Simulation summary

aqueous Ge(OH)$_3$-OSiH$_3$ + HF reaction (Ge–O cleavage, SiGe oxide cluster model), no further explicit waters, etchant at 1 mol/L, associative path | PBE0-D3(BJ)/SMD//B3LYP-D4 (remark: this method missed its lab check) | Gibbs energy of the reactant complex relative to the separated reactants (25 °C): 3.3 kJ/mol | Gibbs energy of the first transition state relative to the separated reactants (Ge-F forms and H transfer, 25 °C): 68.9 kJ/mol | Gibbs energy of the first intermediate relative to the separated reactants (adduct, 25 °C): -5.7 kJ/mol | Gibbs energy of the second transition state relative to the separated reactants (H transfer, 25 °C): 67.8 kJ/mol | Gibbs energy of the second intermediate relative to the separated reactants (adduct, 25 °C): 12.3 kJ/mol | Gibbs energy of the third transition state relative to the separated reactants (Ge-O breaks, 25 °C): 11.1 kJ/mol
a single Ta adatom on W(100) | transition-state theory on RPBE with r2SCAN+rVV10's prefactor (remark: the same calculation in r2SCAN+rVV10 missed its lab check on barriers) | rate per path of hopping in the easiest direction (25 °C): 4.8e-18 s⁻¹ | rate per path of hopping in the easiest direction (100 °C): 4.6e-12 s⁻¹ | rate per path of hopping in the easiest direction (250 °C): 3.1e-05 s⁻¹ | rate per path of hopping in the easiest direction (400 °C): 0.18 s⁻¹
the reaction Rh(acac)(cod)* → Rh(cod)* + acac* on Rh(111) precovered with 5.7 CO per nm², 1.57 nm² cell, acac: acetylacetonate, cod: 1,5-cyclooctadiene | optB88-vdW//rev-vdW-DF2 (remark: the same calculation in rev-vdW-DF2 missed its lab check on clean surfaces' barriers; DFT didn't follow the whole path; the clean surface's value is doubtful) | energy of the transition state less that on the clean surface, both relative to the gas: -0.35 eV
monoclinic HfO2 (P21/c), Si on Hf's site | r²SCAN (remark: this charge state isn't settled) | Bader charge of the Si atom (defect charge +4): 3.31 e
zircon-type ZrSiO$_4$, substitutional Pb impurity at the Si site (Pb$_\text{Si}$) | r²SCAN (remark: the spin is unsure) | unpaired electrons (charge +3): 1 | unpaired electrons (charge +2): 0.0 | unpaired electrons (charge 0): 0.0 | unpaired electrons (charge -1): 1 | unpaired electrons (charge -2): 0.0
Pt at an Ta site in a-Ta$_{50}$N$_{32}$O$_{18}$, mean across local environments, one per site | PBEsol on r2SCAN geometries (remark: not checked against measurements; a learned potential made the glass) | substitution energy (against bulk Pt and bulk Ta): 1.08 eV
substrate-free ZrO$_2$ film with a thickness of 6 cation layers, cut parallel to the (001) plane of the polar Pca21 crystal, polar c axis, 1 H$_2$O adsorbed on each surface per 27 Å² cell, surfaces labeled by the as-cut polarization | r2SCAN+rVV10 (remark: not checked against measurements; the film left that phase as it relaxed, and what it became depends on the search; sensitive to the arrangement of H; the k-mesh can miss a band edge) | electron affinity (polarization's positive face): 2.36 eV
pristine Mo(110) slab, band of the bend of CH bonded to two C and two Mo (mixed with the bend of CH bonded to two C and Mo; the 2nd highest in wavenumber of 5 such; 2 modes per cell) at the reacting site after the step C5H5* → C5H4* + H* (earlier: Cp is adsorbed alone), computational cell 1.1 nm² in area | rev-vdW-DF2 (remark: not checked against measurements; the product may have lower forms) | infrared intensity (per cell, field normal to the surface): 0.8 km/mol
hydroxylated β-Ga$_2$O$_3$(010) surface with 5.8 terminal and 5.8 bridging OH groups per nm², surface O atom (bonded to 2 Ga, and to Ga of the adsorbate; 1.7 Å below the adsorbate-free surface's top heavy atom) beside the adsorbed product of the step O-H* + GaEt3 → O-GaEt2* + C2H6, 0.73 nm⁻² coverage | PBEsol ΔSCF on r2SCAN+rVV10 geometries (remark: its lab check passed, but had no case like this; the product may have lower forms) | core-level O 1s binding energy (from the vacuum level of the adsorbate-free surface, calibrated to one measured line): 535.94 eV | core-level O 1s binding-energy shift (relative to the substrate's own line): 0.17 eV
clean (10-10) surface of AlN, Xe atom (bonded to Al of the surface) of reacted XeF2 (split into Xe (on Al) and 2 × F (on Al)), 1.08 nm⁻² coverage | HSE06 ΔSCF on r2SCAN+rVV10 geometries (remark: not checked against measurements; other products may be lower) | core-level Xe 3d5/2 binding-energy shift (relative to Xe bonded to 2 F in gaseous XeF2): -4.24 eV
Al$_7$BN$_8$ (Cm), Mn interstitial (Mn$_\text{i}$), chemically ordered alloy | DD-RSH-CAM (remark: a lower state may be missing; a further charge may be stable; this method missed its lab check) | highest stable charge: 3 e
bare Co(0001), Cl atom (in ClGa; bonded to Ga) of reacted GaCl3 (split into ClGa (on Co) and 2 × Cl (on Co)), coverage 1.19 per nm² | r2SCAN on r2SCAN+rVV10 geometries (remark: other products may be lower) | Bader charge of Cl (ground state): -0.54 e
tantalum nitride (P-6m2), Os diffusion by exchange with a vacancy, on the N sublattice, in a pair with one N vacancy | r²SCAN (remark: this method missed its lab check; may not be converged with the cell's size) | activation energy of diffusion at a fixed vacancy concentration: 1.57 eV
amorphous In-Ga oxide (In:Ga = 1:5), O atom (bonded to 3 Ga; 2.72 Å from the defect) at an O vacancy holding one H (charge +1; as H on metal; the missing O was bonded to 1 In and 2 Ga; nearest metals Ga at 1.7 Å, In at 2.2 Å, Ga at 2.8 Å, Ga at 3.0 Å and Ga at 3.3 Å) | r²SCAN (remark: such values missed their lab check; a learned potential made the glass; includes a lasting rearrangement of the glass) | quadrupole coupling C_Q of ¹⁷O: 5.40 MHz | field-gradient asymmetry η: 0.66
MgZnO$_2$ (Pmc2$_1$), substitutional Ce impurity at the Zn site (Ce$_\text{Zn}$), chemically ordered alloy | HSE (remark: less sure for a partly filled d or f shell; the host's gap may be too narrow; not checked against measurements) | transition level above valence band (+2/+1): 1.83 eV | transition level below conduction band (+2/+1): 2.03 eV
elementary step *CH$_3$CH(CH$_3$)NCHCH → *CH$_3$CH(CH$_2$)NCHCH + *H on the Ni/Si-terminated (010) facet of NiSi in the cell setting with b < a < c | harmonic transition-state theory on RPBE//rev-vdW-DF2 | log10 of the forward rate constant in s⁻¹ (200 °C): 0.4 | log10 of the forward rate constant in s⁻¹ (300 °C): 2.4 | log10 of the forward rate constant in s⁻¹ (400 °C): 3.9 | log10 of the backward rate constant in s⁻¹ (300 °C, per site at unit coverages): 0.9